B2 HfIr (Pm-3m): calculated and measured properties

Lattice constant a: calculated: DFT (r2SCAN) 3.263 Å | measured: 3.21 Å (CsCl type)